Compound & Functional & Energy of the magnesium compound's zinc blende above its rock salt in PBEsol [meV per formula unit] & Energy of the host's rock salt above its zinc blende in PBEsol [meV per formula unit] \\
\hline
ZnO & DFT-PBEsol & 303 & 210 \\